Hg8Se3STe4 in C2 by DFT-LDA → E_mix (ref. Hg2SeTe and Hg2STe, both I-42d) 0.965 meV atom⁻¹
monoclinic Hg4SeSTe2 in C2, #5 by ωB97X (remark: doubtful: it includes the strain energy of another functional's geometry) → E_mix (ref. Hg2SeTe and Hg2STe, both I-42d) 0.855 meV atom⁻¹